glassy InGaZnO4, O atom (bonded to 1 In, 2 Ga and 1 Zn; 3.45 Å from the defect) at an O vacancy holding two H (charge +2; as one H on metal and a hydroxyl; the missing O was bonded to 2 In, 1 Ga and 1 Zn; nearest metals Ga at 2.0 Å, In at 2.2 Å, Zn at 2.5 Å, In at 2.5 Å and Zn at 3.2 Å) by LAK on r2SCAN geometries (remark: such values missed their lab check; a learned potential made the glass) -> quadrupole coupling C_Q of ¹⁷O -2.81 MHz